Computed values

PBE+rVV10L predicts that CuPtS2 (P-3m1, #164) has a computed energy band gap of 0.00 eV. LDA predicts that Mn2Ir3Ni3 (P4mm) (remark: doubtful: it includes the strain energy of another functional's geometry) has an E_form of -0.04 eV per atom.